Task: estimate the DFT-r2SCAN result for tetragonal Sr2Nb5O9 (space group #123).
Answer: elastic shear modulus 109 GPa and elastic modulus (E) 277 GPa

Q: What does DFT-r2SCAN give for Sc2RuZn3 (space group R-3m)?
A: The elastic shear modulus is 56 GPa and the elastic modulus (E) is 146 GPa.

Q: What does r2SCAN+D4 give for β-V2O5 (space group P21/m)?
A: The elastic shear modulus is 44 GPa and the elastic modulus (E) is 106 GPa.

Task: estimate the r2SCAN+rVV10 result for orthorhombic K2SeS2 (space group #36).
Answer: elastic shear modulus 14 GPa and elastic modulus (E) 35 GPa

Task: estimate the r2SCAN+rVV10 result for trigonal CsScW2O8 (space group #164).
Answer: elastic shear modulus 21 GPa and elastic modulus (E) 53 GPa

Task: estimate the DFT-r2SCAN result for orthorhombic HfTi2N4 (space group #62).
Answer: elastic shear modulus 99 GPa and elastic modulus (E) 257 GPa

Task: estimate the DFT-r2SCAN result for tetragonal Ta2Au (space group #136).
Answer: elastic shear modulus 94 GPa and elastic modulus (E) 247 GPa

Task: estimate the DFT-r2SCAN result for orthorhombic Ti2BN (space group #63).
Answer: elastic shear modulus 164 GPa and elastic modulus (E) 401 GPa

Q: What does DFT-r2SCAN give for rhombohedral ScSnO2 (space group #166)?
A: The elastic shear modulus is 58 GPa and the elastic modulus (E) is 150 GPa.

Task: estimate the DFT-r2SCAN result for cubic PdSb2 (palladium diantimonide) (space group #205).
Answer: elastic shear modulus 37 GPa and elastic modulus (E) 98 GPa

Q: What does DFT-r2SCAN give for trigonal Mn2Co3Si (space group #164)?
A: The elastic shear modulus is 129 GPa and the elastic modulus (E) is 326 GPa.

Q: What does DFT-r2SCAN give for cubic Ti2NbPd (space group #225)?
A: The elastic shear modulus is 54 GPa and the elastic modulus (E) is 145 GPa.

Task: estimate the DFT-r2SCAN result for triclinic Zr7N8 (space group #2).
Answer: elastic shear modulus 154 GPa and elastic modulus (E) 378 GPa

Q: What does DFT-r2SCAN give for CaZn2Se3 (space group Cc)?
A: The elastic shear modulus is 13 GPa and the elastic modulus (E) is 36 GPa.

Task: estimate the r2SCAN+rVV10 result for TlEr3Te2 (space group Immm).
Answer: elastic shear modulus 36 GPa and elastic modulus (E) 91 GPa

Task: estimate the r2SCAN+U result for orthorhombic CrUO4 (chromium uranate) (space group #60).
Answer: elastic shear modulus 74 GPa and elastic modulus (E) 196 GPa

Q: What does r2SCAN+rVV10 give for orthorhombic Mg2HgS3 (space group #43)?
A: The elastic shear modulus is 18 GPa and the elastic modulus (E) is 49 GPa.

Task: estimate the DFT-r2SCAN result for rhombohedral MgMn2SnO6 (space group #146).
Answer: elastic shear modulus 78 GPa and elastic modulus (E) 203 GPa

Q: What does r2SCAN+rVV10 give for Ga5SnSb3Te (space group P1)?
A: The elastic shear modulus is 31 GPa and the elastic modulus (E) is 78 GPa.

Task: estimate the DFT-r2SCAN result for monoclinic InGaTe3 (space group #9).
Answer: elastic shear modulus 14 GPa and elastic modulus (E) 36 GPa

Task: estimate the DFT-r2SCAN result for InAlN2 (space group I-42d).
Answer: elastic shear modulus 89 GPa and elastic modulus (E) 228 GPa

Q: What does DFT-r2SCAN give for monoclinic Tm2GaGe (space group #11)?
A: The elastic shear modulus is 62 GPa and the elastic modulus (E) is 151 GPa.

Task: estimate the r2SCAN+rVV10 result for rhombohedral Ac2PtSe (space group #166).
Answer: elastic shear modulus 28 GPa and elastic modulus (E) 73 GPa

Q: What does r2SCAN+U+rVV10 give for TiNb3O6 (space group R-3)?
A: The elastic shear modulus is 79 GPa and the elastic modulus (E) is 205 GPa.

Q: What does DFT-r2SCAN give for tetragonal CuMg3O4 (space group #140)?
A: The elastic shear modulus is 113 GPa and the elastic modulus (E) is 276 GPa.

Q: What does r2SCAN+D4 give for rhombohedral Sb4S3 (space group #166)?
A: The elastic shear modulus is 19 GPa and the elastic modulus (E) is 47 GPa.

Task: estimate the DFT-PBEsol result for V5SiB2 T2 phase.
Answer: elastic shear modulus 184 GPa and elastic modulus (E) 440 GPa

Q: What does r2SCAN+rVV10 give for Na2MgGeTe4 (space group I-42m)?
A: The elastic shear modulus is 9 GPa and the elastic modulus (E) is 23 GPa.

Q: What does r2SCAN+U give for orthorhombic Ba3Fe2TiO8 (space group #40)?
A: The elastic shear modulus is 62 GPa and the elastic modulus (E) is 156 GPa.

Q: What does r2SCAN+rVV10 give for monoclinic InZr2Se4 (space group #10)?
A: The elastic shear modulus is 20 GPa and the elastic modulus (E) is 51 GPa.

Q: What does DFT-r2SCAN give for monoclinic La2N2S (space group #15)?
A: The elastic shear modulus is 55 GPa and the elastic modulus (E) is 137 GPa.

Q: What does DFT-r2SCAN give for Ag2CdSiSe3S (space group Pc)?
A: The elastic shear modulus is 14 GPa and the elastic modulus (E) is 39 GPa.